According to DFT (PBEsol), interstitial N at the Σ5 (310)[001] symmetric tilt grain boundary in bcc Mo (one N atom per 0.31 nm² of boundary, pulled along its normal at 0 K with the lateral lattice held, 52-site bicrystal 5.2 Å across at its narrowest with boundaries 13 Å apart) (remark: not checked against measurements; the boundary with N gave way in part first, so it may depend much on the loading steps; too small to tell from the scatter between runs) has an ideal tensile strength change vs. pristine GB of -6.2 %.
At the HSE06-D3(BJ)//r2SCAN+rVV10 level, the reaction Al* + 3 F* + NH3(g) → Al vacancy + AlF2(NH2)(g) + HF(g) at a top Al atom (originally bonded to 3 O and 3 F) on fluorinated α-Al2O3(0001), with 15.3 F per nm² (1.37 nm² cell) (remark: r2SCAN+rVV10 missed its lab check on which materials etch) shows an overall reaction energy per atom removed of 5.40 eV.